[r²SCAN] (110)-oriented Ti₂Fe surface (space group I4/mmm, no. 139), 12.5 Å film: calculated band-gap energy = 0.00 eV